Calculations on an O atom (bonded to 2 In and 2 Zn; 3.02 Å from the defect) at an O vacancy holding one H (charge -1; as H on metal; the missing O was bonded to 3 In and 1 Zn; nearest metals In at 1.9 Å, Zn at 2.3 Å, In at 2.3 Å, In at 2.5 Å and In at 3.7 Å) in In-Ga-Zn oxide (amorphous, 5:1:3 metal atomic ratio) with LAK on r2SCAN geometries (remark: such values missed their lab check; a learned potential made the glass; it may ionize in a larger cell; metals trap two of the electrons, and in HSE06 such forms are almost never as stable as charge +1) yield a ¹⁷O quadrupole coupling C_Q (eQV_zz/h) of 1.86 MHz. Calculations on the gas-phase reaction Al(N(CH3)2)2(dmap) → Al(CH3N(CH2)CH2CH(CH3)O)(N(CH3)2) + HN(CH3)2 (dmap: 1-dimethylamino-2-propoxide) with PBE0-D3(BJ) (remark: not checked against measurements) yield a 298 K enthalpy of reaction of 187.9 kJ mol⁻¹ and a molar reaction entropy at 298 K, 1 bar of 178 J/(mol K). With r2SCAN with HSE06 band edges, we obtain for Au on Si's site in zinc-blende GeSi in F-43m a zero-phonon line for hole capture in charge state -1 of 0.67 eV. Calculations on Si–O bond cleavage in SiF3-OGe(OH)3 (a cluster model of SiGe oxide) by aqueous HF2⁻ (extra explicit waters: 3, etchant: 1 M, mechanism: associative) with ωB97M-V/SMD//B3LYP-D4 (remark: this method missed its lab check) yield an electronic energy change on forming the reactant complex from the isolated reactants of -59.7 kJ mol⁻¹, an electronic energy of INT1 (adduct) relative to the isolated reactants of -102.3 kJ mol⁻¹, an electronic energy of the second transition state relative to the separated reactants (Si-F forms and 4 H transfers) of -85.7 kJ/mol, an electronic energy of the second reaction intermediate (adduct) measured from the reactants at infinite separation of -140.1 kJ mol⁻¹, an electronic energy ΔE of the third TS (rupture of the Si–O bond) measured from the isolated reactants of -111.5 kJ mol⁻¹ and an electronic energy of the product complex relative to the isolated reactants of -144.8 kJ mol⁻¹. Calculations on polar orthorhombic ZrO2 (space group Pca2_1) with 12.5% of the cations replaced by Gd and 12.5% by Ta (cell relaxed to zero stress, single Zr24Gd4Ta4O64 SQS, lowest-energy polarization inversion path found with no imposed uniformity, 32 f.u.) with HSE06 on r2SCAN+rVV10 geometries (remark: not checked against measurements; the saddle is unconfirmed) yield a ferroelectric switching barrier of 6.1 meV per formula unit. With RPBE + transition-state theory with r2SCAN vibrations, we obtain for HfAl in No. 63 (Hf-rich by 0.2 at.%) (remark: the same calculation in r2SCAN missed its lab check on diffusion in compounds; a lower path may exist) an activation energy for net-transport (not tracer) diffusion of Hf along the a axis at 300 °C of 2.45 eV, a base-10 logarithm of the net-transport diffusion coefficient of hafnium along [100], as distinct from its tracer value, in cm²/s at 100 °C of -37.8, a base-10 logarithm of the net-transport diffusion coefficient of hafnium along [100], as distinct from its tracer value, in cm²/s at 300 °C of -26.2 and a base-10 logarithm of the net-transport diffusion coefficient of hafnium along [100], as distinct from its tracer value, in cm²/s at 400 °C of -23.0. With DFT (LDA), we obtain for perovskite BaTiO3 with 3 Sn for Ti in 8 formula units (one quasi-random cell, stress-free) (remark: not checked against measurements) a ΔE_f w.r.t. 0.625 BaTiO3 + 0.375 BaSnO3 (both perovskite) of 0.3 meV per formula unit. Calculations on Ti(NMe2)4 adsorbed on a free monolayer of WSe2 (molecularly adsorbed at 0.66 per nm²) with RPBE-D3//r2SCAN+rVV10 (remark: not checked against measurements) yield an energy of adsorption, negative when adsorption is favorable of -0.82 eV. Calculations on C-doped Si (Fd-3m, 9.2×10²⁰ cm⁻³, 1.85 at.% substitutional C) (periodic neutral impurities, r2SCAN lattice of the undoped host, spin-orbit coupling neglected) with TASK on r2SCAN geometries (remark: the same calculation in HSE06 missed its lab check; other states lie between the host-like edges) yield a calculated E_g(doped) − E_g(undoped), taken between host-like band edges of -0.021 eV. With DFT-HSE06, we obtain for Sc3RhC4 in No. 12 (r²SCAN geometry, c < a < b setting) a ratio λ/⟨σ⟩ of mean free path to direction-averaged conductivity (constant λ) of 43.7 ×10⁻¹⁶ Ω m². Calculations on 2-atom In nucleus on a Mo(110) substrate (most favorable lying-down configuration) with r2SCAN+rVV10 yield a shortest In-In bond length in the cluster of 2.97 angstrom, a distance to the nearest surface Mo atom of 2.77 angstrom, a Q_Bader of the cluster of -0.03 e, a m_s of the cluster (Hirshfeld, net) of 0.0 Bohr magnetons and a cluster–support adhesion energy, E_adh (gas-phase cluster fixed in the adsorbed geometry as reference, positive for binding) of 5.52 eV. With RPBE at r2SCAN's lattice, we obtain for a titanium dopant on a silicon site next to a boron dopant on a silicon site in beta-silicon nitride (charge -1, Cs symmetry, local vibrational mode: the 2nd highest of 3, in a phonon gap) (remark: its lab check passed, but had no case like this) a ν_harm of 822 cm⁻¹.